Q: What does PET-OMAD-S+D3(BJ) (machine-learned potential) give for a (001) slab of AsAu2RbS4 in I222 (8.6 Å film)?
A: The surface formation energy is 0.35 J m⁻².